{"formula": "trigonal W2Mo", "sg": "P-3m1, no. 164", "case": "(10-10) facet, 11.6 Å slab", "xc": "GGA-PBE", "remark": "doubtful: it includes the strain energy of another functional's geometry", "surface energy [J/m²]": 3.6}
{"formula": "rhombohedral SnGeSSe", "sg": "R3m, no. 160", "case": "neutral Ge vacancy (V_{Ge}), 28-atom cell, chemical potentials of the pure elements", "xc": "PET-MAD-S 1.6 (machine-learned potential)", "remark": "doubtful: it relaxed to a cell whose proportions differ from the given one's by over 8%", "formation energy [eV]": 0.3}
{"formula": "hexagonal HfN", "sg": "P63/mmc, no. 194", "case": "(10-10) facet, 5.5 Å slab", "xc": "LDA", "work function [eV]": 4.0, "observed": "HfN (Fm-3m): work function 3.7 eV"}
{"formula": "rhombohedral GaAs", "sg": "R-3m, no. 166", "case": "neutral Ga vacancy (V_{Ga}), 28-atom cell, As-rich growth conditions", "xc": "r²SCAN", "formation energy [eV]": 1.9}
{"formula": "tetragonal TiTaRu2", "sg": "P4/mmm, no. 123", "xc": "GGA-PBE", "remark": "doubtful: it includes the strain energy of another functional's geometry", "formation energy [eV per atom]": -0.5}
{"formula": "rock-salt MgS", "case": "(001) facet, 7.8 Å slab", "xc": "r2SCAN+rVV10", "remark": "doubtful: it includes the strain energy of another functional's geometry", "surface energy [J/m²]": 0.7}
{"formula": "monoclinic Ta2Nb2AsP3", "sg": "Cm, no. 8", "xc": "GGA-PBE", "formation energy [eV per atom]": -0.9}
{"formula": "HfO2", "case": "(100) film, ca. 7 Å thick, outermost oxygen exchanged for sulfur", "xc": "TPSS", "work function [eV]": 4.1}
{"formula": "α-Bi2Se3", "xc": "HSE", "calculated band gap [eV]": 0.6, "observed": "band gap 0.3 eV (298 K)"}
{"formula": "tetragonal KInTe2", "sg": "I4/mcm, no. 140", "xc": "PBE+D3(BJ)", "highest zone-centre vibration of the computed cell [cm⁻¹]": 184.9}
{"formula": "W2GeSi3", "sg": "P2/m", "case": "Zn substituting for Ge, 1 in 4", "xc": "GGA-PBEsol", "density of states within about 0.4 eV of the Fermi level [states/eV per atom]": 0.251}
{"formula": "trigonal Hf3SSe5", "sg": "P3m1, no. 156", "xc": "B3LYP", "calculated widest gap near the Fermi level [eV]": 1.595, "calculated gap between filled and empty levels [eV]": 1.595}
{"formula": "HfPtSe4", "sg": "C2/m", "case": "sheet, 1 layer", "xc": "HSE06@PBE", "electron affinity [eV]": 4.3}
{"formula": "tetragonal Pd2BC2", "sg": "I4/mmm, no. 139", "case": "(110) facet, 6.1 Å slab", "xc": "GGA-PBE", "surface energy [J/m²]": 0.9}
{"formula": "tetragonal Co2NiSi6", "sg": "I4/mmm, no. 139", "case": "(100) facet, 7.6 Å slab", "xc": "GGA-PBE", "mean distance to the nearest neighbour [Å]": 2.315, "distance between the film's outermost nuclei [Å]": 6.058, "shortest distance between two atoms [Å]": 2.264}
{"formula": "monoclinic TeSe", "sg": "C2, no. 5", "case": "(100) facet, 5.6 Å slab", "xc": "GGA-PBEsol", "surface energy [J/m²]": 0.3}
{"formula": "trigonal NbGeCSi", "sg": "P3m1, no. 156", "case": "(11-20) facet, 7.3 Å slab", "xc": "PET-OMAD-S (machine-learned potential)", "surface energy [J/m²]": 1.1}
{"formula": "hexagonal Mg4AsBr5", "sg": "P-62m, no. 189", "xc": "PET-OMAD-S+D3(BJ) (machine-learned potential)", "bulk modulus [GPa]": 32}
{"formula": "CoNiCu2", "sg": "Cm", "xc": "PET-OMat-S (machine-learned potential)", "bulk modulus [GPa]": 170}
{"formula": "WTeSe", "sg": "C2/m", "xc": "LDA", "calculated band gap [eV]": 0.7}
{"formula": "orthorhombic WMoS4", "sg": "Pmmn, no. 59", "case": "sheet, 3-layer", "xc": "GGA-PBE", "electron affinity [eV]": 4.2}
{"formula": "chalcopyrite ZnSiP2", "sg": "I-42d, no. 122", "case": "(110) facet, 3.8 Å slab", "xc": "LDA", "remark": "doubtful: it includes the strain energy of another functional's geometry", "surface energy [J/m²]": 0.9}
{"formula": "hexagonal PaPt3", "sg": "P63/mmc, no. 194", "case": "(0001) facet, 10.1 Å slab", "xc": "r²SCAN", "surface energy [J/m²]": 1.4}
{"formula": "SrAl4", "sg": "I4/mmm", "xc": "GGA-PBEsol", "volume [Å³ per atom]": 22}
{"formula": "cubic Pt3Au", "sg": "Pm-3m, no. 221", "case": "(111) facet, 4.6 Å slab", "xc": "GGA-PBE", "remark": "doubtful", "density of states within about 0.2 eV of the Fermi level [states/eV per atom]": 1.523}
{"formula": "triclinic Zn4Si3GeN8", "sg": "P1, no. 1", "xc": "GGA-PBEsol", "volume [Å³ per atom]": 11}
{"formula": "monoclinic Sb4Se3Te3", "sg": "Pm, no. 6", "case": "sheet, 1L", "xc": "PBE+D3", "remark": "doubtful", "electron affinity [eV]": 4.6}
{"formula": "rhombohedral MnO", "sg": "R-3m, no. 166", "case": "N on the O site (N_{O}), substitution level 1/14", "xc": "LAK", "remark": "doubtful", "net spin moment of the cell [μB]": 0.030, "largest spin moment on one atom [μB]": 4.462}
{"formula": "trigonal Ga2PN", "sg": "P3m1, no. 156", "xc": "GGA-PBE", "remark": "doubtful: the cell and its end members may not have kept one structure", "energy of mixing from GaN and GaP in the P63mc structure [meV/atom]": 261.7}
{"formula": "ZrAl", "sg": "P4/mmm", "xc": "LDA", "resistivity times mean free path, ρλ (along c) [10⁻¹⁶ Ω m²]": 12.65}
{"formula": "hexagonal TaMoSe4", "sg": "P-6m2, no. 187", "case": "As on the Se site (As_{Se}) (next to 3 Mo), substitution level 1/16", "xc": "PBE+D3(BJ)", "substitution energy [eV]": 1.2}
{"formula": "rhombohedral Al5P3As2", "sg": "R3m, no. 160", "case": "(11-20) facet, 4.0 Å slab", "xc": "GGA-PBE", "ionization potential [eV]": 5.9}